First-principles data

tetragonal Rh-Cu-Al compound RhCuAl4 (I422)
functional: PBEsol
remark: doubtful
density of electronic states g(E) within roughly 0.2 eV on either side of the Fermi level: 0.358 states/eV per atom

orthorhombic MnP (manganese phosphide) (Pnma), (001) face, film thickness 5.8 Å
functional: PBE
remark: doubtful
density of electronic states g(E) within roughly 0.2 eV on either side of the Fermi level: 1.305 states/eV per atom